Calculated properties

According to r²SCAN+D3(BJ), the neutral point defect V(Ta) in HfTa2SnSe8 (P2/m, no. 10) (pure-element reservoirs, 36-atom supercell) has an E_form of 3.95 eV.

At the LDA (VWN) level, the neutral point defect V(La) (next to 10 Pt and 8 Zn) in La2Pt5Zn5 (Pmmm, no. 47) (24 atoms per supercell) shows a density of electronic states g(E) within roughly 0.4 eV on either side of the Fermi level of 0.428 states/eV per atom.

At the DFT (PBEsol) level, the point defect Ni(Al) in AuAl (I4/mcm, no. 140) (1 in every 16 substituted) shows a substitutional energy of 1.33 eV.

At the DFT (PBEsol) level, a MoCoSi(110) slab (F-43m, no. 216) (3.9 Å thick layer) shows a surface energy σ of 2.37 J/m².

According to HSE06 hybrid DFT, a MnGe2(101) slab (I4/mcm, no. 140) (13.2 Å thick layer) has a density of electronic states g(E) within roughly 0.2 eV on either side of the Fermi level of 0.319 states/eV per atom, a spin polarization near EF of -23.82 % and a maximum spin magnetic moment on a single atom of 3.880 μB.

According to BEEF-vdW, the (110) surface of inverse Heusler Fe2CoSi (F-43m) (7.8 Å film) has a maximum spin magnetic moment on a single atom of 2.690 μB.

According to MS2, the neutral point defect V(Sn) (next to 2 Ge and 2 Si) in ordered Sn0.25Ge0.625Si0.125 (Pm, no. 6) (pure-element reservoirs, 32-atom supercell) (remark: doubtful: it includes the strain energy of another functional's geometry) has an E_form of 3.39 eV.

At the r2SCAN meta-GGA level, Sc2Pt4AlSi (Amm2, no. 38) shows a unit cell dimension a of 7.103 angstrom, a b of 3.576 angstrom and a lattice constant c of 10.15 angstrom.